DFT results

At the HSEsol level, hcp Al shows a D(E) averaged from about 0.2 eV below to about 0.2 eV above EF of 0.361 states/eV per atom and a ⟨vF⟩ of 16.53 10⁵ m/s.

At the PBEsol level, CuCo2Nb in P4/mmm (using the NbRh2Cu cell parameters) shows a D(E) averaged from about 0.2 eV below to about 0.2 eV above EF of 0.276 states/eV per atom, a ⟨vF⟩ of 3.347 10⁵ m/s and a largest on-site spin moment of 0.000 Bohr magnetons.

According to HSE12s, cubic TaC has a D(E) averaged from about 0.2 eV below to about 0.2 eV above EF of 0.256 states/eV per atom and a ⟨vF⟩ of 11.74 10⁵ m/s.

According to LDA, Sn3SiGe4 in Pmm2 has a D(E) averaged from about 0.2 eV below to about 0.2 eV above EF of 0.094 states/eV per atom.

At the mBEEF level, Cu4Sn in I4/m shows a D(E) averaged from about 0.2 eV below to about 0.2 eV above EF of 0.241 states/eV per atom.

At the LDA level, Co2CaAs2 in P-3m1 shows a D(E) averaged from about 0.2 eV below to about 0.2 eV above EF of 0.785 states/eV per atom.

At the HSE06 level, CrTa in Pm-3m shows a D(E) averaged from about 0.2 eV below to about 0.2 eV above EF of 0.710 states/eV per atom and a ⟨vF⟩ of 7.165 10⁵ m/s.

According to r2SCAN, In4NAs2Sb in R3m has a D(E) averaged from about 0.2 eV below to about 0.2 eV above EF of 0.098 states/eV per atom.

At the HSE06 level, SnCuAu2 in R3m ((10-10) plane strained biaxially by -0.5%) shows a D(E) averaged from about 0.2 eV below to about 0.2 eV above EF of 0.268 states/eV per atom, a ⟨vF⟩ of 11.81 10⁵ m/s, a strain energy per atom of -1.010 meV/atom and a mean in-plane normal stress in the tension-positive convention of -0.013 GPa.

According to HSE06, Pb2RuMgO6 in C2/m has a D(E) averaged from about 0.2 eV below to about 0.2 eV above EF of 0.160 states/eV per atom, a spin polarization near the Fermi level of 97.82 % and a largest on-site spin moment of 1.524 Bohr magnetons.

At the HSE06 level, BaTeSe2 in P4mm (+2% biaxial strain in the (001) plane, other dimensions held) (remark: doubtful: the k-mesh, or the interpolation on it, may be too coarse) shows a D(E) averaged from about 0.2 eV below to about 0.2 eV above EF of 0.177 states/eV per atom.

At the WC level, SnCuNi2 in I4/mmm ((001) plane strained biaxially by -2%) shows a D(E) averaged from about 0.2 eV below to about 0.2 eV above EF of 0.501 states/eV per atom and a ⟨vF⟩ of 5.496 10⁵ m/s.

At the SG4 level, ZnAg2AsS4 in I-42m (using the Cu2ZnAsS4 cell parameters) shows a D(E) averaged from about 0.2 eV below to about 0.2 eV above EF of 0.273 states/eV per atom.

According to PBEsol, TaAu in P4/nmm has a D(E) averaged from about 0.2 eV below to about 0.2 eV above EF of 0.982 states/eV per atom and a ⟨vF⟩ of 2.927 10⁵ m/s.

At the OFR2 level, TiSe2 in P63mc ((0001) plane strained biaxially by +0.8%) shows a D(E) averaged from about 0.2 eV below to about 0.2 eV above EF of 0.290 states/eV per atom.

According to LDA, Cu4Zn2Ca in I4/mmm has a D(E) averaged from about 0.2 eV below to about 0.2 eV above EF of 0.344 states/eV per atom.

At the HSE06 level, TiZrSe2Te2 in P3m1 shows a D(E) averaged from about 0.2 eV below to about 0.2 eV above EF of 0.179 states/eV per atom.

At the r2SCAN level, PtLaP in P-6m2 shows a D(E) averaged from about 0.2 eV below to about 0.2 eV above EF of 0.370 states/eV per atom, a ⟨vF⟩ of 3.250 10⁵ m/s, a Drude plasma energy ħω_p averaged over directions of 2.545 eV, a free-carrier plasma energy in the ab plane of 2.719 eV, an intraband plasma frequency ωp (E ∥ c) of 2.155 eV and a directionally averaged resistivity–mean free path product of 32.29 10⁻¹⁶ Ω m².

According to LDA, Cu2Sr in P6/mmm has a D(E) averaged from about 0.2 eV below to about 0.2 eV above EF of 0.370 states/eV per atom, a ⟨vF⟩ of 6.908 10⁵ m/s, a shear modulus (VRH average) of 28.58 GPa, an E_Hill of 74.17 GPa, a C11 of 112.7 GPa and a C12 of 58.09 GPa.

At the HSE06 level, TiMnTe4 in P-3m1 (at 2 GPa) shows a D(E) averaged from about 0.2 eV below to about 0.2 eV above EF of 0.416 states/eV per atom, a spin polarization near the Fermi level of 71.32 % and a largest on-site spin moment of 3.918 Bohr magnetons.

At the SG4 level, Ga7Pd in Fm-3m shows a D(E) averaged from about 0.2 eV below to about 0.2 eV above EF of 0.405 states/eV per atom.

According to r2SCAN, MgSrBa in Imma has a D(E) averaged from about 0.2 eV below to about 0.2 eV above EF of 1.297 states/eV per atom, a Drude plasma energy ħω_p averaged over directions of 2.509 eV and a directionally averaged resistivity–mean free path product of 25.19 10⁻¹⁶ Ω m².

At the PBEsol level, NbS in P-6m2 ((10-10) plane strained biaxially by +2%) shows a D(E) averaged from about 0.2 eV below to about 0.2 eV above EF of 0.627 states/eV per atom, a ⟨vF⟩ of 5.735 10⁵ m/s, a strain energy per atom of 12.97 meV/atom and a mean in-plane normal stress in the tension-positive convention of 7.066 GPa.

According to PBEsol, PbPdTi6 in Pm-3 (remark: doubtful: the average over energy may be far from the value at the Fermi level itself, and can even change the other way) has a D(E) averaged from about 0.2 eV below to about 0.2 eV above EF of 1.054 states/eV per atom.

At the LDA level, NbRhPtZn in I-4m2 shows a D(E) averaged from about 0.2 eV below to about 0.2 eV above EF of 0.424 states/eV per atom and a ⟨vF⟩ of 3.460 10⁵ m/s.

At the mBEEF level, AlZn2Ag4 in I4/mmm shows a D(E) averaged from about 0.2 eV below to about 0.2 eV above EF of 0.271 states/eV per atom.

At the r2SCAN level, RhPt3 in P63/mmc shows a D(E) averaged from about 0.2 eV below to about 0.2 eV above EF of 1.833 states/eV per atom.

According to PBEsol, InNb2Hf2 in I4/mmm has a D(E) averaged from about 0.2 eV below to about 0.2 eV above EF of 0.872 states/eV per atom, a shear modulus (VRH average) of 54.91 GPa, an E_Hill of 144.5 GPa, a C11 of 207.8 GPa, a C12 of 85.34 GPa and a C13 of 108.6 GPa.

At the LDA level, PtPdH6 in R-3 ((10-10) plane strained biaxially by -1.6%) shows a D(E) averaged from about 0.2 eV below to about 0.2 eV above EF of 0.136 states/eV per atom, a strain energy per atom of 0.588 meV/atom and a mean in-plane normal stress in the tension-positive convention of -1.062 GPa.

According to r2SCAN, Ti2Nb2C3 in R3m (using the Nb2V2C3 cell parameters) has a D(E) averaged from about 0.2 eV below to about 0.2 eV above EF of 0.410 states/eV per atom.

According to PBEsol, Sc3Te2Se in P-3m1 has a D(E) averaged from about 0.2 eV below to about 0.2 eV above EF of 0.740 states/eV per atom.

At the HSE06 level, CuAlRu2 in R-3m (using the Ru2NiCu cell parameters) (remark: doubtful) shows a D(E) averaged from about 0.2 eV below to about 0.2 eV above EF of 0.493 states/eV per atom.